First-principles data

crystal & symmetry & theory & remark & alloy formation enthalpy from the C2/m parent compounds Mn$_3$As$_2$ and Hf$_3$As$_2$ [meV per atom] \\
\hline
monoclinic As$_2$Hf$_2$Mn & No. 8 & DFT (r2SCAN) & doubtful & -81.19 \\